{"formula": "tetragonal Li2Be2CS", "sg": "P4mm, #99", "xc": "r2SCAN+D4", "hole effective mass (harmonic mean over directions) [mₑ]": 0.783}
{"formula": "orthorhombic ordered GeS0.5Se0.5", "sg": "Pmn2_1, #31", "xc": "vdW-DF", "hole effective mass (harmonic mean over directions) [mₑ]": 0.527}
{"formula": "trigonal Ca3P2", "sg": "P-3m1, #164", "xc": "DFT (LDA)", "hole effective mass (harmonic mean over directions) [mₑ]": 0.415}
{"formula": "tetragonal Cu2S", "sg": "P4_32_12, #96", "case": "uniaxial strain ε = +0.5% along [110]", "xc": "DFT-PBEsol", "remark": "doubtful", "hole effective mass (harmonic mean over directions) [mₑ]": 0.951, "observed": "unstrained Cu2S (α, orthorhombic): hole mass = 1.8 m_e"}
{"formula": "orthorhombic Sr2BiTaO6", "sg": "Pmm2, #25", "case": "under 2 GPa pressure", "xc": "DFT-PBEsol", "remark": "doubtful", "hole effective mass (harmonic mean over directions) [mₑ]": 1.157}
{"formula": "hexagonal ordered W0.25Mo0.75S2", "sg": "P-6m2, #187", "xc": "DFT (LDA)", "hole effective mass (harmonic mean over directions) [mₑ]": 0.779}
{"formula": "tetragonal MgTe3", "sg": "P-42_1m, #113", "xc": "DFT-PBEsol", "remark": "doubtful", "hole effective mass (harmonic mean over directions) [mₑ]": 0.317}
{"formula": "rhombohedral AlInO3", "sg": "R-3c, #167", "xc": "DFT-r2SCAN", "remark": "doubtful", "hole effective mass (harmonic mean over directions) [mₑ]": 5.663}
{"formula": "trigonal CO2", "sg": "P3_221, #154", "case": "under 10 GPa pressure", "xc": "GLLB-SC", "hole effective mass (harmonic mean over directions) [mₑ]": 2.145}
{"formula": "KLiPb2Cl6", "sg": "P4/mmm", "xc": "DFT-PBE", "hole effective mass (harmonic mean over directions) [mₑ]": 0.213}
{"formula": "SiP", "case": "atomically thin sheet", "xc": "DFT-PBEsol", "hole effective mass (harmonic mean over directions) [mₑ]": 0.371}
{"formula": "cubic K2CaZrO4", "sg": "F-43m, #216", "xc": "DFT-PBE", "remark": "doubtful", "hole effective mass (harmonic mean over directions) [mₑ]": 2.554}
{"formula": "β-tridymite SiO2", "case": "biaxially strained by -3% in the (11-20) plane, cell otherwise fixed", "xc": "DFT-PBE", "remark": "doubtful", "hole effective mass (harmonic mean over directions) [mₑ]": 1.495, "ΔE vs. the undeformed cell [meV/atom]": 34.69}
{"formula": "monoclinic ordered InP0.75As0.25", "sg": "Cm, #8", "xc": "DFT-r2SCAN", "hole effective mass (harmonic mean over directions) [mₑ]": 0.163}
{"formula": "CsSrCl3", "sg": "Cm", "case": "+1.5% uniaxial strain along [100]", "xc": "optB88-vdW", "remark": "doubtful", "hole effective mass (harmonic mean over directions) [mₑ]": 2.135, "ΔE vs. the undeformed cell [meV/atom]": 0.590, "uniaxial stress (tension positive) [GPa]": 0.356}
{"formula": "trigonal Na2CuClBr2", "sg": "P3m1, #156", "xc": "DFT-PBEsol", "hole effective mass (harmonic mean over directions) [mₑ]": 1.957}
{"formula": "monoclinic Ta3SbO10", "sg": "Pm, #6", "xc": "DFT-PBE", "hole effective mass (harmonic mean over directions) [mₑ]": 2.358}
{"formula": "WMoO4", "sg": "Cm", "case": "at 3 GPa", "xc": "DFT-r2SCAN", "hole effective mass (harmonic mean over directions) [mₑ]": 0.441}
{"formula": "orthorhombic BaSnZr2O6", "sg": "Pmm2, #25", "xc": "DFT (LDA)", "remark": "doubtful", "hole effective mass (harmonic mean over directions) [mₑ]": 2.061}
{"formula": "orthorhombic SrTiO2Se", "sg": "Pmm2, #25", "xc": "DFT-PBE", "hole effective mass (harmonic mean over directions) [mₑ]": 0.343}
{"formula": "rhombohedral Cd2SnGeO6", "sg": "R3, #146", "case": "(0001) biaxial strain, ε = +1%", "xc": "PBE+D3+SOC", "hole effective mass (harmonic mean over directions) [mₑ]": 2.213}
{"formula": "triclinic SnSiGeO6", "sg": "P1, #1", "case": "(010) biaxial strain, ε = +1.6%", "xc": "DFT-PBEsol", "remark": "doubtful", "hole effective mass (harmonic mean over directions) [mₑ]": 4.243}
{"formula": "trigonal GeBi3SbTe7", "sg": "P3m1, #156", "case": "(0001) biaxial strain, ε = -0.75%", "xc": "DFT (LDA)", "hole effective mass (harmonic mean over directions) [mₑ]": 0.076}
{"formula": "Cd2MgF6", "sg": "P-3m1", "xc": "WC", "remark": "doubtful", "hole effective mass (harmonic mean over directions) [mₑ]": 8.598}